First-principles data

## trigonal ordered HgS₀.₅Se₀.₅ in P3m1
Stillinger-Weber (force field) results
remark: without LO-TO splitting
highest zone-center phonon frequency: 339 cm⁻¹

## tetragonal SiH₈ in I-4m2, at 0.5 GPa
DD-RSH-CAM results
calculated smallest direct gap: 11.22 eV

## orthorhombic CoNiC₂ in Amm2, on the lattice of CoNiB2
PBEsol results
density of states within about 0.2 eV of the Fermi level: 0.663 states/eV per atom
mean Fermi velocity: 2.564 10⁵ m/s

## monoclinic SrAuO₂ in C2/m
HSE06 results
remark: doubtful: the k-points may have missed a band edge, or a crossing of bands
hole mass (harmonic mean over directions): 1.437 m_e